When the band of the bend of OH bonded to Si (mixed with the Si-O stretch of OH bonded to Si; motion of the slab's own bonds; one mode per cell) at the reacting site before the step O-SiMe3* + SiH2Cl2 → O-SiH2Cl* + SiMe3Cl (earlier: SiMe3(NMe2) binds at O-H and loses NMe2 as HNMe2) on (101) surface of α-cristobalite SiO2 with 4.9 Q³ silanols/nm² (lateral cell size 1.6 nm²) is calculated with r2SCAN+rVV10 (remark: such values missed their lab check in r2SCAN+rVV10), the wave number (harmonic) is 980 1/cm.

When the band of the antisymmetric deformation of CH3 bonded to Si (6 modes per cell) at the reacting site after the step N-H* + SiMe3(NMe2) → N-SiMe3* + HNMe2 on GaN(10-10) surface with each top-layer Ga capped by one NH2 and each top-layer N by one H (lateral cell size 1.0 nm²) is calculated with r2SCAN+rVV10 (remark: the product may have lower forms), the intensity-weighted centroid of the harmonic frequencies is 1444 1/cm and the harmonic wavenumber after deuteration (H → D) is 1042 1/cm.

When the band of the bend of CH bonded to two C and two Ru (mixed with the bend of CH bonded to two C and Ru; the higher in wavenumber of 2 such; one mode per cell) at the reacting site after the step RuCp2 → Ru(C5H5)* + C5H5* on adsorbate-free Ru(0001) (lateral cell size 1.0 nm²) is calculated with r2SCAN+rVV10 (remark: such values missed their lab check in r2SCAN+rVV10; the product may have lower forms), the wave number (harmonic) is 893 1/cm.

We ran r2SCAN+rVV10 on the band of the symmetric C-H stretch of CH3 bonded to Si (the higher in wavenumber of 2 such; one mode per cell) at the reacting site after the step SiMe2(NMe2)2 → SiMe2(NMe2)* + NMe2* on m-HfO2(-111) surface without adsorbates (lateral cell size 1.3 nm²) (remark: such values missed their lab check in r2SCAN+rVV10; the product may have lower forms) and found that its wave number (harmonic) is 3012 1/cm, its Morse estimate of the anharmonic vibrational wave number is 2885 1/cm and its harmonic wavenumber after deuteration (H → D) is 2165 1/cm.

When the band of the symmetric Si-Cl stretch of Cl bonded to Si (mixed with the Si-Si stretch of Si bonded to three Cl and Si; the highest in wavenumber of 3 such; one mode per cell) at the reacting site before the step O-H* + O-Si(SiCl3)Cl2* → (O)2Si(SiCl3)Cl* + HCl (earlier: Si2Cl6 binds at O-H and loses Cl as HCl; SiCl3 = trichlorosilyl) on a-InGaZnO4 terminated by OH at an areal density of 6.9 nm⁻² (lateral cell size 1.2 nm²) is calculated with DFT (PBEsol) (remark: such values missed their lab check in r2SCAN+rVV10; one small patch, and a learned potential made the glass), the wave number (harmonic) is 593 1/cm.

When the band of the Si-H stretch of SiH bonded to three Si (one mode per cell) at the reacting site before the step Si-H* + SiPh(OMe)3 → Si-SiPh(OMe)2* + MeOH on dimerized Si(100) slab (2×1 reconstruction, one terminal H per dimer atom) (lateral cell size 1.2 nm²) is calculated with DFT (PBEsol), the wave number (harmonic) is 2095 1/cm.

When the band of the antisymmetric Al-O stretch of OH bonded to two Al (one mode per cell) at the reacting site after the step Ru(chd)(CO)3 → Ru(chd)(CO)2* + CO (chd = 1,3-cyclohexadiene) on hydroxyl-covered (0001) face of alpha-Al2O3 with 15.3 bridged OH groups/nm² (lateral cell size 1.4 nm²) is calculated with r2SCAN+rVV10 (remark: such values missed their lab check in r2SCAN+rVV10; the product may have lower forms; less sure, as it couples to atoms that were held), the wave number (harmonic) is 584 1/cm.

We ran r2SCAN+rVV10 on the band of the antisymmetric La-O stretch of O bonded to three La and Mo (mixed with the La-O stretch of O bonded to La and Mo; 2 modes per cell) at the reacting site after the step MoO2Cl2 → MoO2Cl* + Cl* on bare hexagonal La2O3(0001) (1.2 nm² cell) (remark: such values missed their lab check in r2SCAN+rVV10; the product may have lower forms; less sure, as it couples to atoms that were held) and found that its intensity-weighted centroid of the harmonic frequencies is 490 1/cm.